* Ga2 Zn1 Zr1 in P4/mmm, neutral point defect V_Zn, 32 atoms/cell: DFT (PBEsol) DOS within ~0.4 eV of EF 0.273 states/eV per atom
* Mo1 Nb8 Rh7 in Fmmm, near configuration: HSE06 hybrid DFT DOS within ~0.4 eV of EF 0.706 states/eV per atom
* WRu3Ge4 in R3, neutral Ge-on-W antisite, 32-atom cell: OFR2 DOS within ~0.4 eV of EF 0.550 states/eV per atom
* Au1 Mn1 Zn6 in P4/mmm, point defect Ag_Zn (next to 4 Mn and 8 Zn), doped with 4.17% silver: DFT (PBEsol) DOS within ~0.4 eV of EF 0.345 states/eV per atom, DOS spin polarization near EF -20.22 %, M_tot per cell 12.49 μ_B, largest local magnetic moment (spin contribution) 3.095 μ_B
* Cu6 Ga5 Hf3 in C2/m, neutral point defect V_Hf (12-fold site), 28 atoms/cell: r2SCAN meta-GGA DOS within ~0.4 eV of EF 0.412 states/eV per atom
* Pt5PdSe12 in C2/m: r²SCAN+rVV10+SOC DOS within ~0.4 eV of EF 0.207 states/eV per atom
* Mg1 Pd4 Si3 Sr2 in P-4m2, point defect Pb_Si (4-fold site), 1 of 12 replaced: rev-vdW-DF2 DOS within ~0.4 eV of EF 0.514 states/eV per atom
* Al2 La1 Pd5 in I4/mmm, neutral point defect V_Al, 32 atoms/cell: r²SCAN+D3(BJ)-ATM+SOC DOS within ~0.4 eV of EF 0.309 states/eV per atom
* Al7 Ba2 In1 Ir2 in P2/m: DFT (PBEsol) (remark: doubtful) DOS within ~0.4 eV of EF 0.335 states/eV per atom
* Au4 Cu3 Ni1 Sn4 in Pmmm: r²SCAN+SOC DOS within ~0.4 eV of EF 0.359 states/eV per atom
* Cr1 Hf2 N3 in Immm: DFT (PBEsol) DOS within ~0.4 eV of EF 0.338 states/eV per atom, DOS spin polarization near EF -16.28 %, largest local magnetic moment (spin contribution) 2.152 μ_B
* 6R-tantalum diselenide in R3m, point defect Pt_Ta (site 1 of 2), 1 of 8 replaced: HSE06+D3(BJ) DOS within ~0.4 eV of EF 0.403 states/eV per atom